Calculations on a random distribution of interstitial oxygen in Ni<sub>2</sub>Al<sub>3</sub> (space group P-3m1, trigonal) (3.0 per 100 lattice sites, begun near sites of Ni, with those atoms pushed between the sites instead) with r2SCAN on PBEsol geometries (remark: not fully relaxed) yield a rough share of the projected density of states at the Fermi level (on Al) of 14 %, a rough share of the projected density of states at the Fermi level (on Ni) of 84 % and a rough share of the projected density of states at the Fermi level (on O) of 1 %. With r2SCAN on PBEsol geometries, we obtain for randomly distributed substitutional Ag on Ta sites in Ta (space group Im-3m, cubic) (12.0 defects per 100 lattice sites) a rough share of the projected density of states at the Fermi level (on Ta) of 96 % and a rough share of the projected density of states at the Fermi level (on Ag) of 4 %.